Computed values

Calculations on the (110) surface of MgSc3In2 in P4/mmm (10.0 Å film) with DFT-HSE06 (remark: doubtful: it includes the strain energy of another functional's geometry) yield a γ_surf of 1.11 J m-2.